Computed values

Within MACE-MPA-0+D3(BJ) (machine-learned potential), Ca2SiGe3O10 in P-1 is found to have a formation enthalpy of -2.51 eV atom⁻¹.

Ag5H4F in R-3m was studied in HSE06, where its ρ equals 8.229 g/cm3, its mean nearest-neighbour distance equals 2.144 angstrom, its unit-cell parameter a equals 3.170 angstrom, its cell length c equals 39.13 angstrom and its avg. NN distance at the Ag site (6 neighbors) equals 2.262 angstrom.

rhombohedral Bi in R-3m was studied in r²SCAN (remark: doubtful), where its density of states N(E) averaged over approximately E_F ± 0.4 eV equals 0.149 states/eV per atom.

HfTa3C4 in Pm-3m was studied in PET-OMat-S (machine-learned potential), where its Voigt–Reuss–Hill shear modulus equals 184.9 GPa, its E_Hill equals 457.4 GPa, its stiffness matrix element C11 equals 623.3 GPa, its stiffness matrix element C12 equals 123.4 GPa, its stiffness matrix element C44 equals 150.8 GPa and its Poisson's ratio (Hill) equals 0.237.